Rb3NpSe4 (space group P2/c) was studied in r²SCAN+rVV10 shifted to the HSE06 gap, where its refractive index extrapolated to infinite wavelength equals 2.71, its clamped-ion dielectric permittivity ε(∞) equals 7.36, its refractive index at a wavelength of 589 nm equals 1.93, its optical birefringence (λ → ∞) equals 0.762, its birefringence at 589 nm equals 0.596 and its threshold energy for direct absorption of 1 per micrometer equals 1.07 eV.
KRhF4 (space group C2/c) was studied in r²SCAN, where its distance between the nearest rhodium and fluorine atoms equals 1.96 Å and its distance between the nearest potassium and fluorine atoms equals 2.60 Å.